Simulation summary

compound & symmetry & method & electron effective mass [m0] \\
\hline
Sr11Ru4O24 & I41/a & r²SCAN & 15.00 \\
CaGe(PO4)2 & C2/m & r²SCAN & 0.75 \\
CuMoO4 & P21/c & r²SCAN & 9.40 \\
NaScF4 & P31 & r²SCAN & 12.00 \\
Li3HfV2S6 & C2/m & r²SCAN & 26.00 \\
CsPd(SO4)2 & P-1 & r²SCAN & 5.10 \\
CaSc2Te4 & Cmcm & r2SCAN+rVV10 & 0.56 \\
Rb2CdThS4 & P2/m & r2SCAN+rVV10 & 0.81 \\
Cs5TcO4F2 & Amm2 & r2SCAN+rVV10 & 0.70 \\
C23H40N2O5 & P1 & r2SCAN+rVV10 & 22.00 \\
Ba2MoO3F4 & Cc & r²SCAN & 2.60 \\
AcMgSnBr & R-3m & r2SCAN+rVV10 & 0.52 \\
InAsF6 & R-3 & r²SCAN & 0.84 \\
Bi2CmO4Br & P4/mmm & r²SCAN & 0.28 \\
CsAgBrF & P63mc & r2SCAN+rVV10 & 0.38 \\
K3RhO3 & P-1 & r²SCAN & 3.40 \\
Ba3GeSe5 & Pnma & r2SCAN+rVV10 & 0.92 \\
CsEu(BH4)3 & P21212 & r²SCAN & 0.81 \\
Tl2AgCrCl6 & C2/m & r2SCAN+U+rVV10 & 1.10 \\
CaZrO3 & Pbam & r²SCAN & 0.76 \\
CsNaP3 & Fmmm & r2SCAN+rVV10 & 0.47 \\
C12H14N2O6P2Zn & P-1 & r2SCAN+rVV10 & 11.00 \\
Fr2Mg2S3 & C2/m & r2SCAN+rVV10 & 0.28 \\
C14H14N2O2S2 & P-1 & r2SCAN+rVV10 & 5.70 \\
Na2MnIr2S6 & C2/m & r²SCAN & 2.60 \\
Y3ScC2Se2 & P3m1 & r²SCAN & 0.31 \\
OsO4 & I-42m & r2SCAN+rVV10 & 2.10 \\
RbMg4Sb3 & P4/mmm & r2SCAN+rVV10 & 0.39 \\
BeGa2S4 & I-42m & r²SCAN & 0.28 \\
Gd4GeO8 & Pnma & r²SCAN & 0.59 \\
Rb4K2BiSb & P-6m2 & r2SCAN+rVV10 & 0.15 \\
Ca2GaTaO6 & C2/m & r²SCAN & 0.89 \\